Simulation summary

Ba₂AlAgO₄ (space group P4/mmm, #123) was studied in HSE, where its computed VBM–CBM gap equals 3.1 eV.
Within SG4, Ag₃AlB₈ (space group P6/mmm, #191) (in the Mg₃AlB₈ lattice) is found to have a computed VBM–CBM gap of 0.0 eV.
LiSb₃O₄Br₂ (space group Amm2, #38) (in the LiSb₃O₄Cl₂ lattice) was studied in HSE, where its computed VBM–CBM gap equals 2.4 eV.
Ti6In2N (space group P-3m1) was studied in SOGGA, where its computed VBM–CBM gap equals 0.0 eV.
CrIr3Ru2 (space group Amm2) (-0.5% uniaxial strain along [010]) was studied in GGA-PBEsol, where its computed VBM–CBM gap equals 0.0 eV.
Fe7InAl4 (space group P-3m1) was studied in GGA-PBEsol, where its computed VBM–CBM gap equals 0.0 eV.
CsTiSe₂ (space group C2/c, #15) (biaxial ε_∥ = -1%, (100) plane) was studied in HSE, where its computed VBM–CBM gap equals 1.9 eV.
Hf₄MnGa (space group P4/mcc, #124) was studied in LDA, where its computed VBM–CBM gap equals 0.0 eV.